{"formula": "α-AlF3", "case": "Rh atom occupying an Al lattice site", "xc": "HSE06", "remark": "this charge state isn't settled", "distance between Rh and its nearest neighbor F in the +2 charge state [Å]": 1.82, "rhodium displacement from the lattice site in the +2 charge state [Å]": 0.00, "distance between Rh and its nearest neighbor F in the +1 charge state [Å]": 1.89, "rhodium displacement from the lattice site in the +1 charge state [Å]": 0.01, "distance between Rh and its nearest neighbor F in the 0 charge state [Å]": 1.94, "rhodium displacement from the lattice site in the 0 charge state [Å]": 0.00}